{"compound": "YbGeBr4", "space_group": "P2/m", "method": "r2SCAN+rVV10 shifted to the HSE06 gap", "refractive index along the a axis at 589 nm": 2.12, "real part of the refractive index for E ∥ c at 589 nm": 2.72, "refractive index at 589 nm for light polarized along b": 2.77}
{"compound": "CmBr3·6H2O", "space_group": "P2/c", "method": "r2SCAN+rVV10", "volume per atom [Å³ per atom]": 12.2}
{"compound": "tetragonal AgAlCa2", "space_group": "P4/mmm", "method": "r²SCAN", "avg. Bader vol. (Ca) [Å^3]": 15.1, "avg. Bader vol. (Ag) [Å^3]": 34.5, "avg. Bader vol. (Al) [Å^3]": 37.0}
{"compound": "tetragonal F8KNp", "space_group": "P4/nmm", "method": "r2SCAN with spin–orbit coupling", "SOC-induced valence-band spin splitting [meV]": 0.00, "coefficient α of the SOC-induced valence-band spin splitting [eV Å]": 0.00, "conduction-band spin splitting Δc [meV]": 0.00, "spin-splitting coefficient α for conduction electrons [eV Å]": 0.00}
{"compound": "rhombohedral InPd4Sc2Y", "space_group": "R-3m", "method": "r²SCAN", "ρλ along the worst axis [×10⁻¹⁶ Ω m²]": 15.9}
{"compound": "tetragonal CuHf5Ru4", "space_group": "P4/mmm", "method": "r²SCAN", "elastic modulus c11 [GPa]": 359, "elastic modulus c12 [GPa]": 108, "elastic modulus c13 [GPa]": 116, "elastic modulus c33 [GPa]": 311, "elastic modulus c44 [GPa]": 83.1, "elastic modulus c66 [GPa]": 78.5}
{"compound": "NaSm3Ti2Sb2O14", "space_group": "C2/m", "method": "r²SCAN", "volume per atom [Å³ per atom]": 12.4}
{"compound": "tetragonal Pu3Zn22", "space_group": "I4_1/amd", "method": "r²SCAN", "maximum spin moment within an atomic sphere [μ_B]": 5.05, "altermagnetic stabilisation energy, min E_other − min EAM [meV per magnetic atom]": -23}
{"compound": "orthorhombic ordered Hf0.5Ti0.5Si", "space_group": "Pmc2_1", "method": "r²SCAN", "ε′(633 nm)": 1.4, "imaginary dielectric function ε2(633 nm)": 18}
{"compound": "rhombohedral Ag9Ca2Y", "space_group": "R-3m", "method": "r²SCAN", "ε2^inter(0.5 eV)": 115, "ε2^inter(0.75 eV)": 58, "ε2^inter(1 eV)": 28, "ε2^inter(1.25 eV)": 16, "ε2^inter(1.5 eV)": 11, "ε2^inter(2 eV)": 5.6}
{"compound": "Sn(SCN)2", "space_group": "P-1", "method": "r2SCAN+rVV10", "m*_DOS (electrons) [m₀]": 1.9, "300 K effective density of conduction-band states NC [cm⁻³]": 6.5e+19, "energy separation to the next conduction band [eV]": 0.52, "hole mass [m₀]": 1.1, "DOS effective mass m*_DOS (holes) [m₀]": 2.6, "Nv at 300 K [cm⁻³]": 1.1e+20}
{"compound": "hexagonal ordered SrNiAs0.5P0.5", "space_group": "P-6m2", "method": "r²SCAN", "remark": "metallic, and in good metals electrons carry most of the heat", "Pugh's ductility index (B/G)": 1.90, "speed of longitudinal sound waves [km/s]": 5.03, "S-wave velocity VS [km/s]": 2.80, "mean sound speed [km/s]": 3.11, "ΘD [K]": 338, "theoretical minimum κL [W/(m K)]": 0.78}
{"compound": "tetragonal AlFe6V", "space_group": "P4/mmm", "method": "r²SCAN", "m(V) [μ_B]": -1.65, "m(Al) [μ_B]": -0.12}
{"compound": "K2NaVF6", "space_group": "R-3m", "method": "r2SCAN+U", "n(K 3p) per atom summed over filled states": 6.0, "band center ε_3p − E_VBM of occupied K states [eV]": -13.04, "n(V 3d) per atom summed over filled states": 2.9, "band center ε_3d − E_VBM of occupied V states [eV]": -2.48, "n(F 2p) per atom summed over filled states": 5.7, "band center ε_2p − E_VBM of occupied F states [eV]": -4.69}
{"compound": "tetragonal Au3Ga4PtY2", "space_group": "P-4m2", "method": "r²SCAN", "n(Y 4d) per atom summed over filled states": 2.0, "mean energy of the filled yttrium 4d states measured from the Fermi level [eV]": -2.52, "n(Pt 5d) per atom summed over filled states": 9.0, "mean energy of the filled platinum 5d states measured from the Fermi level [eV]": -3.47, "n(Au 5d) per atom summed over filled states": 9.5, "mean energy of the filled gold 5d states measured from the Fermi level [eV]": -5.53}
{"compound": "triclinic C5H9NS2", "space_group": "P-1", "method": "r2SCAN+rVV10 shifted to the HSE06 gap", "photon energy at which the direct absorption coefficient reaches 1 μm⁻¹ [eV]": 4.26, "calculated absorption threshold measured from the band-gap energy [eV]": 0.21, "photon energy at which the direct absorption coefficient reaches 10 μm⁻¹ [eV]": 4.37, "589 nm absorption coefficient due to k-conserving transitions [per μm]": 0.00, "ideal PCE at 0.5 μm absorber thickness (direct transitions only) [%]": 0.0}
{"compound": "MgB12", "space_group": "Fm-3m", "method": "r²SCAN", "volume per atom [Å³ per atom]": 7.9}
{"compound": "orthorhombic AuGaY", "space_group": "Pnma", "method": "r²SCAN", "n(Y 4d) per atom summed over filled states": 2.0, "mean energy of the filled yttrium 4d states measured from the Fermi level [eV]": -2.63, "n(Au 5d) per atom summed over filled states": 9.5, "mean energy of the filled gold 5d states measured from the Fermi level [eV]": -5.25, "n(Ga 4s) per atom summed over filled states": 1.2, "mean energy of the filled gallium 4s states measured from the Fermi level [eV]": -6.68}
{"compound": "tavorite CoFLiO4S", "method": "r2SCAN+U", "mean Bader charge on lithium atoms [e]": 0.92, "mean Bader charge on cobalt atoms [e]": 1.54, "mean Bader charge on sulfur atoms [e]": 4.09, "mean Bader charge on oxygen atoms [e]": -1.44, "mean Bader charge on fluorine atoms [e]": -0.80}
{"compound": "orthorhombic Ca2Ga4Ni5", "space_group": "Fmmm", "method": "r²SCAN", "magnitude of the Ga quadrupole coupling constant [MHz]": 37.5, "highest NQR transition frequency for Ga [MHz]": 19.5}
{"compound": "orthorhombic Np2O7Rb2", "space_group": "Imma", "method": "r2SCAN+U", "net spin moment [Bohr magnetons per atom]": 0.00}
{"compound": "CaNi2Si", "space_group": "Cmcm", "method": "r²SCAN", "g(EF) [per eV per atom]": 0.37}
{"compound": "CdZnS2", "space_group": "Pmn21", "method": "r²SCAN", "compression modulus [GPa]": 68}
{"compound": "trigonal Li2S2Zn", "space_group": "P3m1", "method": "r2SCAN with spin–orbit coupling", "SOC-induced split-off energy of the valence band [eV]": 0.070, "SOC-induced valence-band spin splitting [meV]": 0.00, "conduction-band spin splitting Δc [meV]": 0.00}
{"compound": "monoclinic AgSnSrTe3", "space_group": "P2_1/m", "method": "r2SCAN+rVV10", "n(Ag 4d) per atom summed over filled states": 9.9, "mean energy of the filled silver 4d states measured from the Fermi level [eV]": -4.34, "n(Sn 5s) per atom summed over filled states": 1.7, "mean energy of the filled tin 5s states measured from the Fermi level [eV]": -6.41, "n(Sn 5p) per atom summed over filled states": 2.0, "n(Te 5s) per atom summed over filled states": 1.8}
{"compound": "tetragonal Pt9SbZr2", "space_group": "P4/mmm", "method": "r²SCAN", "zz component of the Zr electric-field-gradient tensor in its principal axis system [×10²¹ V/m²]": -0.49, "zirconium electric field gradient (EFG) asymmetry parameter": 0.00, "magnitude of the Zr quadrupole coupling constant [MHz]": 2.09, "highest NQR transition frequency for Zr [MHz]": 0.628, "zz component of the Sb electric-field-gradient tensor in its principal axis system [×10²¹ V/m²]": 6.04, "antimony electric field gradient (EFG) asymmetry parameter": 0.00}
{"compound": "Cr5Ir", "space_group": "P4/mmm", "method": "r²SCAN", "ρλ along the worst axis [×10⁻¹⁶ Ω m²]": 28.0, "degree of transport spin polarisation [%]": 43}
{"compound": "cubic CdCl6Rb2V", "space_group": "Fm-3m", "method": "r2SCAN+U+rVV10", "minimum V–Cl interatomic distance [Å]": 2.48, "minimum Cd–Cl interatomic distance [Å]": 2.59, "minimum Rb–Cl interatomic distance [Å]": 3.59}
{"compound": "tetragonal Cl4I2Rb2U", "space_group": "I4/mmm", "method": "r2SCAN+U shifted to the HSE06 gap", "photon energy at which the direct absorption coefficient reaches 1 μm⁻¹ [eV]": 3.19, "calculated absorption threshold measured from the band-gap energy [eV]": 0.06, "photon energy at which the direct absorption coefficient reaches 10 μm⁻¹ [eV]": 5.16, "589 nm absorption coefficient due to k-conserving transitions [per μm]": 0.00, "ideal PCE at 0.5 μm absorber thickness (direct transitions only) [%]": 0.9}
{"compound": "triclinic ordered Hf0.5Ti0.5O2", "space_group": "P-1", "method": "r²SCAN", "magnitude of the Ti quadrupole coupling constant [MHz]": 29.3, "highest NQR transition frequency for Ti [MHz]": 6.20}
{"compound": "tetragonal Al2Co3Zn", "space_group": "P4/mmm", "method": "r²SCAN", "unscreened free-carrier plasma energy ħω_p [eV]": 3.95, "minimum unscreened plasma energy over polarizations [eV]": 3.41, "position of the lowest plasmon resonance [eV]": 18.32, "LSPR quality factor −ε′/ε″ (λ = 633 nm)": 0.02, "solar energy absorption of an opaque layer [%]": 46, "luminous transmittance of a 10 nm thick film [%]": 28}
{"compound": "triclinic C20H11F2NO2", "space_group": "P-1", "method": "r2SCAN+rVV10", "hole effective mass along a direction 13° from [01−1] [m₀]": 4.0, "effective hole mass along a direction 20° from the a axis [m₀]": 20, "hole effective mass along a direction 16° from [1−1−1] [m₀]": 36}